Relaxed structures from a DFT study of B on Ge's site next to S on Ge's site in Ge (Fd-3m); at the measured lattice

They can include metastable forms, forms that only their symmetry keeps from distorting, and reference structures, such as a clean host or a free molecule. Many lattices were held, and may come from another functional. Learned potentials proposed many of the starting structures, and made any amorphous part.

A supercell with the defect (1 B, 214 Ge and 1 S atoms, charge +1), relaxed in r2SCAN:
216
Lattice="-16.9712 0.0001 0 -0.0001 16.9732 0 0 0 -16.9735" pbc="T T T"
Ge -4.902 12.043 -16.353
Ge -2.137 14.804 -16.354
Ge -16.268 0.707 -16.271
Ge -10.61 0.69 -16.271
Ge -4.943 0.696 -16.274
Ge -13.428 3.52 -16.266
Ge -7.762 3.537 -16.269
Ge -2.124 3.527 -16.266
Ge -16.251 6.328 -16.252
Ge -10.59 6.357 -16.265
Ge -4.927 6.392 -16.268
Ge -13.396 9.178 -16.251
Ge -7.777 9.199 -16.271
Ge -10.6 12.024 -16.269
Ge -13.466 14.827 -16.27
Ge -7.768 14.845 -16.276
Ge -2.08 9.159 -16.231
Ge -16.228 11.979 -16.234
Ge -12.012 2.108 -14.852
Ge -6.352 2.116 -14.859
Ge -0.707 2.116 -14.854
Ge -9.177 4.944 -14.851
Ge -3.529 4.956 -14.861
Ge -6.359 7.788 -14.86
Ge -9.185 10.611 -14.855
Ge -3.515 10.649 -14.887
Ge -12.026 13.432 -14.864
Ge -6.324 13.432 -14.891
Ge -0.747 13.413 -14.888
Ge -3.526 16.227 -14.893
Ge -14.857 16.263 -14.861
Ge -9.184 16.257 -14.861
Ge -14.834 4.927 -14.838
Ge -11.994 7.764 -14.836
Ge -0.657 7.752 -14.824
Ge -14.821 10.557 -14.824
Ge -2.124 0.682 -13.462
Ge -4.927 9.196 -13.465
Ge -7.756 12.025 -13.462
Ge -16.269 14.826 -13.469
Ge -4.946 14.848 -13.453
Ge -13.436 0.694 -13.438
Ge -7.778 0.707 -13.445
Ge -16.263 3.52 -13.429
Ge -10.601 3.53 -13.438
Ge -4.945 3.536 -13.444
Ge -13.426 6.355 -13.427
Ge -7.765 6.364 -13.436
Ge -2.124 6.355 -13.428
Ge -16.252 9.18 -13.4
Ge -10.59 9.192 -13.429
Ge -13.428 12.024 -13.431
Ge -2.122 12.02 -13.421
Ge -10.61 14.847 -13.448
Ge -14.847 2.108 -12.017
Ge -9.188 2.119 -12.025
Ge -3.528 2.114 -12.04
Ge -12.011 4.942 -12.014
Ge -0.697 4.943 -12.016
Ge -6.353 4.95 -12.022
Ge -14.834 7.765 -12
Ge -9.177 7.778 -12.016
Ge -3.529 7.788 -12.028
Ge -12.011 10.6 -12.016
Ge -6.348 10.612 -12.041
Ge -0.705 10.606 -12.01
Ge -14.859 13.431 -12.031
Ge -9.186 13.433 -12.041
Ge -3.541 13.444 -12.024
Ge -0.71 16.25 -12.042
Ge -12.019 16.258 -12.025
Ge -6.361 16.265 -12.038
Ge -16.27 0.69 -10.612
Ge -10.61 0.706 -10.611
Ge -4.953 0.712 -10.621
Ge -13.437 3.53 -10.602
Ge -7.778 3.538 -10.611
Ge -2.124 3.53 -10.602
Ge -16.263 6.357 -10.592
Ge -10.601 6.365 -10.602
Ge -4.945 6.371 -10.608
Ge -13.428 9.193 -10.592
Ge -7.762 9.197 -10.609
Ge -2.124 9.194 -10.6
Ge -16.266 12.024 -10.601
Ge -10.603 12.025 -10.603
Ge -4.951 12.023 -10.611
Ge -13.445 14.847 -10.613
Ge -7.785 14.854 -10.623
Ge -2.123 14.851 -10.611
Ge -12.021 2.12 -9.192
Ge -6.362 2.128 -9.2
Ge -0.707 2.115 -9.187
Ge -14.847 4.944 -9.18
Ge -9.188 4.953 -9.191
Ge -3.528 4.967 -9.187
Ge -12.012 7.779 -9.18
Ge -6.352 7.787 -9.188
Ge -0.708 7.782 -9.188
Ge -14.85 10.612 -9.189
Ge -9.182 10.612 -9.186
Ge -3.537 10.616 -9.193
Ge -12.038 13.433 -9.189
Ge -6.371 13.442 -9.208
Ge -0.712 13.44 -9.193
Ge -14.855 16.259 -9.191
Ge -9.197 16.266 -9.201
Ge -3.537 16.275 -9.207
Ge -13.444 0.707 -7.78
Ge -7.787 0.715 -7.787
Ge -2.13 0.698 -7.77
Ge -16.27 3.539 -7.763
Ge -10.61 3.539 -7.778
Ge -4.953 3.549 -7.784
Ge -13.436 6.365 -7.767
Ge -7.778 6.373 -7.779
Ge -2.124 6.39 -7.754
Ge -16.268 9.198 -7.779
Ge -10.609 9.198 -7.763
Ge -4.943 9.202 -7.768
Ge -13.46 12.025 -7.756
Ge -7.769 12.031 -7.771
Ge -2.131 12.031 -7.778
Ge -16.272 14.846 -7.77
Ge -10.621 14.854 -7.787
Ge -4.962 14.863 -7.797
Ge -14.855 2.118 -6.358
Ge -9.196 2.129 -6.365
Ge -3.537 2.135 -6.374
Ge -12.019 4.952 -6.357
Ge -6.361 4.966 -6.364
Ge -14.856 7.789 -6.362
Ge -9.184 7.789 -6.356
Ge -12.037 10.614 -6.35
Ge -6.35 10.615 -6.354
Ge -0.71 10.616 -6.371
Ge -9.202 13.443 -6.376
Ge -3.551 13.454 -6.381
Ge -12.033 16.267 -6.365
Ge -6.371 16.277 -6.375
Ge -0.711 16.255 -6.354
Ge -0.709 4.97 -6.349
Ge -3.526 7.82 -6.326
Ge -14.887 13.431 -6.329
Ge -10.621 0.715 -4.953
Ge -4.962 0.725 -4.962
Ge -2.123 3.539 -4.95
Ge -7.785 3.551 -4.953
Ge -10.608 12.024 -4.952
Ge -7.796 14.864 -4.963
Ge -16.272 0.698 -4.945
Ge -13.445 3.54 -4.946
Ge -16.268 6.397 -4.925
Ge -10.61 6.375 -4.946
Ge -4.946 6.381 -4.947
Ge -13.466 9.198 -4.927
Ge -7.768 9.203 -4.944
Ge -2.136 9.282 -4.903
Ge -16.351 12.042 -4.904
Ge -4.945 12.05 -4.945
Ge -13.451 14.849 -4.948
Ge -2.149 14.848 -4.947
Ge -6.379 13.455 -3.553
Ge -3.552 16.282 -3.553
Ge -12.038 2.117 -3.532
Ge -6.371 2.136 -3.54
Ge -0.712 2.121 -3.539
Ge -14.859 4.959 -3.53
Ge -9.186 4.969 -3.531
Ge -3.541 4.952 -3.543
Ge -12.026 7.792 -3.531
Ge -6.324 7.819 -3.53
Ge -0.747 7.816 -3.512
Ge -9.189 10.617 -3.539
Ge -14.883 10.653 -3.518
Ge -12.016 13.447 -3.546
Ge -14.887 16.23 -3.53
Ge -9.202 16.277 -3.542
Ge -3.428 10.799 -3.434
Ge -0.897 13.333 -3.432
B -2.431 12.332 -2.431
Ge -13.46 0.683 -2.124
Ge -7.769 0.699 -2.13
Ge -2.131 0.706 -2.13
Ge -16.266 3.529 -2.123
Ge -10.603 3.531 -2.124
Ge -4.951 3.539 -2.122
Ge -2.121 6.349 -2.119
Ge -13.428 6.358 -2.123
Ge -7.755 6.39 -2.124
Ge -16.228 9.162 -2.079
Ge -10.6 9.196 -2.123
Ge -4.902 9.28 -2.141
Ge -13.419 12.025 -2.124
Ge -7.777 12.031 -2.13
Ge -16.351 14.805 -2.141
Ge -4.946 14.847 -2.149
Ge -10.608 14.853 -2.124
Ge -3.429 13.336 -0.899
Ge -14.883 13.419 -0.752
Ge -14.85 2.117 -0.711
Ge -9.182 2.114 -0.71
Ge -3.537 2.121 -0.715
Ge -12.011 4.944 -0.699
Ge -0.705 4.938 -0.705
Ge -6.348 4.969 -0.711
Ge -14.821 7.752 -0.656
Ge -9.185 7.783 -0.71
Ge -3.514 7.815 -0.747
Ge -12.009 10.608 -0.707
Ge -6.366 10.615 -0.714
Ge -9.189 13.44 -0.715
Ge -12.036 16.251 -0.713
Ge -6.351 16.255 -0.714
Ge -0.71 16.273 -0.715
S -0.643 10.54 -0.638
